At the ωB97M-V//r2SCAN+rVV10 level, the reaction O-Cu(hfac)* + H2O → O-Cu(OH)* + Hhfac (co-reactant's ligand exchange; following O-H* + Cu(hfac)2 → O-Cu(hfac)* + Hhfac; the grafted Cu is bonded to one O of the surface) on α-cristobalite SiO2(101) with 4.9 single silanols per nm² (1.63 nm² cell) (remark: r2SCAN+rVV10 missed its lab check on barriers; a higher saddle may lie on the way) shows an E_a from the adsorbed state of 1.51 eV, an E_TS − E(separated reactants) of 0.48 eV, a reverse activation energy from the adsorbed products of 0.15 eV and an overall reaction barrier, maximum energy rise from any state to a subsequent state, including product desorption of 1.97 eV. At the r2SCAN+rVV10 level, layered hexagonal AlN co-doped with 25 cat% Zn and 25 cat% Ge, held flat (zero external stress, random alloy modelled by one Al24Zn12Ge12N48 SQS) shows a cell volume divided by the number of cation sites of 20.84 Å3 and a c/a of 1.331. At the r2SCAN + transition-state theory with a kT/h prefactor level, an N dangling bond (backed by two Si) near the interface of Si3N4 on Si(001) (1.6 Å into the amorphous Si3N4 from interface 1, total charge 0, reaction: N-H → bare N + H in a nearby bond) (remark: one path at one site in one model; the bonds that change differ from those named; not checked against measurements) shows a log10(k_forward [s⁻¹]), ZPE included, at 125 °C of -13.4 and a log10(k_forward [s⁻¹]), ZPE included, at 400 °C of -2.4. At the ωB97X-D3(BJ) level, the encounter complex for gas-phase conversion of GaH(C2H5)2 and BH3 into GaH2(C2H5) and BH2CH2CH3 by ligand exchange (spin singlet) shows a B–C separation for the bond created by the reaction of 3.52 Å and a Mayer bond order (MBO) of the B–C bond created during the reaction of 0.00. At the RPBE//rev-vdW-DF2 level, the reaction NH3* → NH2* + H* on Ir(111) precovered with 7.8 Cl per nm² (1.03 nm² cell) (remark: not checked against measurements; the layer rearranges into a higher form than its reference, and a lower one may exist; the search may have missed a lower arrangement of the layer) shows a ΔE_rxn (species adsorbed separately) of 1.56 eV. According to hybrid DFT (HSE06), Ir at the Zr position in m-zirconium dioxide (N↑ − N↓ equivalent to 2 μB at q = +1 and 1 μB at q = 0) (remark: the spin is unsure; such energies were too low in their lab check) has a vertical PL energy, conduction band electron captured by the defect at q = +1 of 2.68 eV and a vertical photoionization energy for electron emission from charge state 0 of 4.37 eV. At the ωB97X-D3(BJ) level, the transition state of the gas-phase protolysis MoH2Cp2 + (CH3)3CNH2 → MoH((CH3)3CNH)Cp2 + H2 (singlet reaction channel) shows a length of the Mo-H bond being cleaved of 2.51 Å, a Mayer bond order of the scissile molybdenum–hydrogen bond of 0.81, a length of the H-N bond being cleaved of 1.05 Å, a Mayer bond order of the scissile hydrogen–nitrogen bond of 0.85, an interatomic distance R(Mo-N) of the incipient bond of 2.23 Å and a Mayer bond order of the forming Mo-N bond of 0.43. At the LAK with a full core hole on r2SCAN geometries level, the O atom (of those within 4 Å) whose 1s level changes most at an O vacancy (charge 0) in amorphous In-Ga-Zn oxide (In:Ga:Zn = 2:1:1) (remark: such values missed their lab check; a learned potential made the glass; some sites may ionize in a larger cell; some sites include a lasting rearrangement of the glass) shows a mean change in the oxygen K-edge X-ray absorption onset energy of the same atom on introducing the defect (3 sites coordinated to 3 In and 1 Zn) of -0.05 eV, an O K-edge NEXAFS onset shift from the defect-free reference at the same atom, averaged over 3 sites with 4 In nearest neighbors of -0.18 eV, a mean O K-edge threshold shift with respect to the defect-free structure at the same site, 3 sites bonded to 1 In, 1 Ga and 2 Zn of -0.22 eV, a shift in the centre of gravity of the O K-edge absorption with respect to the same atom in the absence of the defect, mean across 33 sites of -0.03 eV, a minimum signed shift among 33 sites of the O K-edge NEXAFS centroid from that of the same atom in the defect-free cell of -0.50 eV and a defect-induced shift of the O K-edge XAS centroid for the same atom (highest of 33 sites) of 0.52 eV. At the hybrid DFT (HSE06) level, Mn at the Ga position adjacent to As at the N position in wurtzite gallium nitride (energetically preferred configuration in each charge state) (remark: not checked against measurements) shows a lowest eigenvalue of the elastic dipole tensor in charge state -1, with the Fermi level at the VBM (positive for lattice expansion) of 24.6 eV, a second-largest principal value of the elastic dipole tensor P_ij at q = -1 with the Fermi level at the valence band edge (positive sign for expansion) of 25.6 eV and a largest principal value of the elastic dipole tensor in charge state -1 with the Fermi level at the VBM (positive for lattice expansion) of 25.6 eV. At the rev-vdW-DF2 level, the direct conversion of solid VF5 into VF5 vapor (chain structure, space group Pnma, 8 formula units per primitive cell) (remark: this method missed its lab check on differences between like compounds; probably too high, as the crystal has no thermal expansion or disorder) shows a ΔS_sub(298 K, 1 bar) of 176 J/(mol K). At the DD-PBE0 on HSE06 geometries level, Ba on Hf's site next to a vacancy of O in monoclinic HfO2 (P21/c) (charge +1, spin 1/2, on the O site with 3 Hf at a mean 2.08 Å, about C1 symmetry) (remark: this charge is never the stable one) shows a sum of Ba atomic spin populations of 0.03 electrons, a sum of Hf atomic spin populations of -0.03 electrons and a sum of O atomic spin populations of 1.00 electrons. At the r2SCAN-D4//ωB97X-D3(BJ) level, the gas-phase ligand exchange Hf(N(CH3)2)3Cp + AlH3 → HfH(N(CH3)2)3 + AlH2Cp (remark: not checked against measurements) shows a molar reaction enthalpy Δ_rH at T = 298 K of 77.7 kJ/mol. According to RPBE//rev-vdW-DF2, the surface reaction Cu(hfac)(cod)* -> Cu(cyclo[CCH2CH2CHCHCH2CH2CH])(hfac)* + H* over the Al-terminated (001) surface of θ-phase CuAl2 precovered with 3.8 CH3 per nm² (1.83 nm² cell, cod: 1,5-cyclooctadiene, hfac: hexafluoroacetylacetonate) (remark: the surface itself rearranges; the search may have missed a lower arrangement of the layer; the barrier may be too low, as DFT didn't follow the whole path) has a transition-state energy referenced to the vapour-phase reactant of 1.35 eV. According to DFT (r2SCAN), an Al dangling bond (backed by three N) with Si in place of the Al near the interface of Si3N4 on the polar faces of Al0.25Ga0.75N (0.7 Å into the Al0.25Ga0.75N from interface 1, the metal face, (0001), of Al0.25Ga0.75N against Si3N4) (remark: one site in one model; the defect moves or rebonds away from this site; the same calculation in HSE06 missed its lab check) has a defect transition level (+2/+1) above E_V of Al0.25Ga0.75N of 1.49 eV. According to DFT (r2SCAN), Mg_i migration in zirconium diboride (ZrB2) (No. 191) (remark: not checked against measurements; may not be converged with the cell's size) has a transition-state solution energy of Mg, highest saddle, vs. elemental bulk Mg of 12.67 eV. According to r2SCAN+rVV10, the band of the rock of CH3 bonded to Si (mixed with the wag of SiH2 bonded to C and Si; 2 modes per cell) at the reacting site after the step SiH3CH3(g) → SiH2CH3* + H* (at the two atoms of one dimer (bare Si and bare Si)) on 2×1 reconstruction of clean Si0.25Ge0.75(001) (cell area 2.5 nm²) (remark: the product may have lower forms) has a mean harmonic wavenumber weighted by IR intensity of 868 cm⁻¹ and a harmonic wavenumber with deuterium substituted for hydrogen of 677 cm⁻¹. At the PBEsol on r2SCAN geometries level, vacancy-assisted Fe migration in tantalum hemicarbide (Ta2C) (No. 164) (on the Ta sublattice, in a pair with one Ta vacancy) shows a m_Fe at the TS of 1.25 μ_B. At the r2SCAN+rVV10 level, polar orthorhombic (Pca21) HfO2 with Pr on 18.8% of the cation sites and compensating vacancies on 4.69% of the O sites (stress-free, one quasi-random Hf26Pr6O61 cell) (remark: the polar phase is strongly distorted) shows an average Bader charge of Pr of 2.22 e, an average Bader charge of Hf of 2.71 e and an average Bader charge of O of -1.37 e. According to r2SCAN ΔSCF on HSE06 geometries, an added F atom (bonded to 1 Si at 1.61 Å; 0.7 Å into the amorphous SiO2 from the interface) at a Si dangling bond (backed by three Si, a model of the Pb1 centre) with added F (charge 0; at the interface) in a stack of SiO2/Si(001) structure after nitridation (remark: atoms' shifts narrowly missed their lab check; one small model of the interface) has a F 1s BE (vs. Si VBM, calibrated to one measured peak) of 685.38 eV. According to ωB97X-D3(BJ), the homogeneous gas reaction in which Ga(C2H5)(CH3)2 and Zn(C2H5)2 swap ligands to yield Ga(C2H5)2(CH3) and Zn(C2H5)(CH3) has an entropy of reaction at 298 K and 1 bar of -4.7 J/(mol K) and a zero-point vibrational energy contribution to the heat of reaction of -0.2 kJ/mol. According to r2SCAN+rVV10, a C atom (bonded to H, 2 C and Hf, and to 3 Ta of the surface) of intact adsorbed HfCp(NMe2)3 on Ta(110) (clean surface) (coverage = 0.81/nm2) (remark: partly dissociated, with a bond stretched by over 18%) has a z coordinate relative to the highest non-hydrogen atom of the slab without adsorbate of 2.0 Å. At the ωB97M-V/SMD//B3LYP-D4 with 12 explicit outer waters level, the reaction of [Ru(C6H5N3)(H2O)5]³⁺ with C6H5N3 in water to yield [Ru(C6H5N3)2(H2O)4]³⁺ and H2O (ligand, in any protonation state: benzotriazole) (remark: this method missed its lab check; the method's mean absolute error on like measurements is 2.5 log units; a structure keeps a stray imaginary mode) shows a log10 of the stability constant at 25 °C of 6.9 and a ΔG°_rxn(25 °C) of -39.2 kJ/mol. According to harmonic transition-state theory on RPBE//rev-vdW-DF2, the decomposition of surface-bound SiBrI3 to surface-bound SiBrI2 and I on Si-terminated ZrSi2(021) (c < a < b) (remark: no saddle, as the path falls straight to the products) has a log10 k_b (s⁻¹ per site, unit coverages) at 300 °C of -0.9 and a log10 of the probability of reaction per surface impingement from the gas at 300 °C of -9.3. According to ωB97M-V//ωB97X-D3(BJ), the homogeneous gas reaction in which MoH2Cl2 and BH3 swap ligands to yield MoH3Cl and BH2Cl has a κ_Eck at 100 °C for the highest-lying TS of 1, a κ_Eck at 200 °C for the highest-lying TS of 1, a κ_Eck at 300 °C for the highest-lying TS of 1 and a κ_Eck at 400 °C for the highest-lying TS of 1.